{"compound": "GaCu2Hf2", "space_group": "P4/mbm", "method": "MACE-MPA-0 (machine-learned potential)", "incompressibility [GPa]": 114}
{"compound": "NbYb2AsO8", "space_group": "I-4m2", "method": "DFT-HSE06", "incompressibility [GPa]": 149}
{"compound": "Cd2Hg2ZnTe5", "space_group": "I-4m2", "method": "SevenNet-l3i5 (machine-learned potential)", "incompressibility [GPa]": 35}
{"compound": "V2TiN", "space_group": "P4/nmm", "method": "DFT-PBEsol", "incompressibility [GPa]": 229}
{"compound": "BiIn3Ag2", "space_group": "Fmm2", "method": "DFT-PBEsol", "incompressibility [GPa]": 64}
{"compound": "Ag4W4ZrHf3", "space_group": "I4mm", "method": "PET-OMat-S (machine-learned potential)", "incompressibility [GPa]": 152}
{"compound": "HgCd3Se3S", "space_group": "Amm2", "method": "PET-OMat-S (machine-learned potential)", "incompressibility [GPa]": 45}
{"compound": "Tl2MgSiTe4", "space_group": "I-42m", "method": "DFT-PBEsol", "incompressibility [GPa]": 27}